crystal, space group, system, functional, remark, result, observed
alpha-Ti, -, -1.6% strain applied along the [1-100] axis, r²SCAN, -, electron-phonon mass enhancement parameter λ 0.581; mean free path of electrons at 300 K 2.837 nm, "unstrained Ti (P63/mmc): electron–phonon coupling constant = 0.38 (empirical, from tunnelling, Tc and specific heat)"
IrNbHfTi, #216, -, r²SCAN, -, electron-phonon mass enhancement parameter λ 0.584; mean free path of electrons at 300 K 3.830 nm, -
Ru2NiAl3, Cmmm, on the lattice of Ru2PtAl3, PBEsol, -, electron-phonon mass enhancement parameter λ 0.120; mean free path of electrons at 300 K 27.13 nm, -
AlMg, #63, -, PBEsol, -, electron-phonon mass enhancement parameter λ 0.427; mean free path of electrons at 300 K 15.33 nm, -
MoZrSi, #69, -, r²SCAN, -, electron-phonon mass enhancement parameter λ 0.594; mean free path of electrons at 300 K 3.063 nm, -
PtZnMoTa, #47, -, r²SCAN, -, electron-phonon mass enhancement parameter λ 0.526; mean free path of electrons at 300 K 4.638 nm, -
CuRuIrTi, #47, -, r²SCAN, -, electron-phonon mass enhancement parameter λ 0.438; mean free path of electrons at 300 K 4.397 nm, -
W2TiTa, #10, -, r²SCAN, -, electron-phonon mass enhancement parameter λ 0.644; mean free path of electrons at 300 K 4.694 nm, -
Ag, -, (110) plane strained biaxially by +1.5%, PBEsol, -, electron-phonon mass enhancement parameter λ 0.132; mean free path of electrons at 300 K 49.72 nm, unstrained Ag (Fm-3m): electron–phonon coupling constant = 0.11 (tunnelling)
LaAl3, Pm-3m, -, r²SCAN, -, electron-phonon mass enhancement parameter λ 0.532; mean free path of electrons at 300 K 8.120 nm, -
AlCuY, #12, -, r²SCAN, -, electron-phonon mass enhancement parameter λ 0.465; mean free path of electrons at 300 K 4.837 nm, -
Al2PdY, #63, -, r²SCAN, -, electron-phonon mass enhancement parameter λ 0.315; mean free path of electrons at 300 K 7.465 nm, -
MoNb2Sc, #71, -, r²SCAN, -, electron-phonon mass enhancement parameter λ 1.153; mean free path of electrons at 300 K 1.838 nm, -
AuAg2, #63, using the Ag2In cell parameters, r²SCAN, -, electron-phonon mass enhancement parameter λ 0.287; mean free path of electrons at 300 K 19.62 nm, -
Ta3W4Mo, Pmm2, -, r²SCAN, -, electron-phonon mass enhancement parameter λ 0.613; mean free path of electrons at 300 K 3.402 nm, -
MgPtPdSn, F-43m, on the lattice of MgPtPdAl, PBEsol, -, electron-phonon mass enhancement parameter λ 0.469; mean free path of electrons at 300 K 13.54 nm, -
GaCuLaMg, #216, -, r²SCAN, -, electron-phonon mass enhancement parameter λ 0.632; mean free path of electrons at 300 K 5.329 nm, -
W3Mo, #10, using the TiW3 cell parameters, PBEsol, -, electron-phonon mass enhancement parameter λ 0.304; mean free path of electrons at 300 K 16.08 nm, -
Ca2Si3, #71, -, r²SCAN, -, electron-phonon mass enhancement parameter λ 0.791; mean free path of electrons at 300 K 4.499 nm, -
Nb2WZr, #225, -, r²SCAN, doubtful: two programs disagree under PBEsol, electron-phonon mass enhancement parameter λ 1.517, -
NbWTiC3, Cm, -, r²SCAN, doubtful, electron-phonon mass enhancement parameter λ 2.293; mean free path of electrons at 300 K 0.812 nm, -
SnCu3, #221, -, PBEsol, -, electron-phonon mass enhancement parameter λ 0.286; mean free path of electrons at 300 K 15.29 nm, -
TaTiK2O6, #225, -, r²SCAN, -, electron-phonon mass enhancement parameter λ 0.212; mean free path of electrons at 300 K 4.241 nm, -
TiTaGe2Si2, #5, -, r²SCAN, -, electron-phonon mass enhancement parameter λ 0.271; mean free path of electrons at 300 K 14.48 nm, -